Computed values

[r2SCAN+rVV10 on rescaled r2SCAN geometries] TiTaN2 in I41/amd, F trapped at a vacancy of Ti, F next to 6 N and 2 Ta and 1 Ti (remark: not checked against measurements; the real crystal is probably full of vacancies, unlike this ideal one): binding energy of interstitial fluorine to the vacancy excluding ZPE (positive for attraction) = 1.66 eV, zero-point-corrected vacancy binding energy E_bind of interstitial F (ZPE from r2SCAN, positive when binding is favorable) = 1.66 eV
[r2SCAN on rescaled RPBE geometries] cobalt in P63/mmc, one fluorine atom captured by a single vacancy, FM, F coordinated by 9 Co (remark: not checked against measurements; this functional tends to overestimate metals' moments): binding energy of interstitial fluorine to the vacancy excluding ZPE (positive for attraction) = 2.74 eV, E_b(F–vacancy) for interstitial F (positive = attractive, incl. RPBE ZPE) = 2.79 eV